First-principles data

H interstitial in amorphous In-Sc-O (In:Sc = 5:1)
functional: r2SCAN meta-GGA
remark: a learned potential made the glass; not checked against measurements; only 4 of 12 sites gave a value; in r2SCAN it would probably ionise first at most sites
inter-site standard deviation of the lowest single-step barrier, metal-bound H to hydroxyl, charge -1: 0.27 eV

vacant O site in amorphous In–Al–Zn oxide (In:Al:Zn = 3:1:2)
functional: HSE06 (relaxed in HSE06)
remark: a learned potential made the glass; not checked against measurements
standard deviation over sites of the lowest single-hop vacancy migration barrier, charge +2: 0.23 eV

an O vacancy in amorphous In-W oxide (In:W = 14:1)
functional: HISS
remark: a learned potential made the glass; not checked against measurements
standard deviation over sites of the lowest single-hop vacancy migration barrier, charge +2: 0.35 eV

interstitial H in amorphous In-Y oxide (In:Y = 5:1)
functional: HISS
remark: a learned potential made the glass; not checked against measurements
σ(Em,min) over sites, proton hop to another O, q = +1: 0.28 eV

oxygen vacancy in amorphous tin–zinc oxide (Sn:Zn atomic ratio 1:2)
functional: HSE06 hybrid DFT
remark: a learned potential made the glass; not checked against measurements
standard deviation over sites of the lowest single-hop vacancy migration barrier, charge +2: 0.35 eV

Cl interstitial in amorphous In-Ga-O (In:Ga = 2:1)
functional: HSE06 hybrid DFT
remark: a learned potential made the glass; not checked against measurements; a lower hop is often missed; one hop doesn't show how mobile it is; the sites that gave a value needn't be typical
standard deviation over sites of the lowest single-hop barrier for Cl migration, charge -1: 0.35 eV

interstitial F in amorphous In-Ga-Zn oxide (In:Ga:Zn = 1:3:6)
functional: HISS
remark: a learned potential made the glass; not checked against measurements; a lower hop is often missed; one hop doesn't show how mobile it is
standard deviation over sites of the lowest single-hop barrier for F migration, charge -1: 0.54 eV

H interstitial in amorphous In-Si-O (In:Si = 5:1)
functional: HISS
remark: a learned potential made the glass; not checked against measurements
σ(Em,min) over sites, proton hop to another O, q = +1: 0.34 eV

substitutional fluorine impurity (F_O) in amorphous Ga2O3
functional: HSE06 hybrid DFT
remark: a learned potential made the glass; not checked against measurements; a lower hop is often missed; one hop doesn't show how mobile it is
standard deviation over sites of the lowest single-hop barrier for F migration, charge +1: 0.65 eV

interstitial H in amorphous In-Ga-Sn oxide (In:Ga:Sn = 1:1:1)
functional: HISS
remark: a learned potential made the glass; not checked against measurements
σ(Em,min) over sites, proton hop to another O, q = +1: 0.42 eV

single hydrogen atom at an oxygen vacancy site in amorphous In-Ga-Zn oxide, cation ratio In:Ga:Zn = 4:2:3
functional: HSE06 hybrid DFT
remark: a learned potential made the glass; not checked against measurements; in r2SCAN it would probably ionise first at some sites
standard deviation over sites of the lowest single-hop migration barrier for H moving between metal atoms, charge state +1: 0.51 eV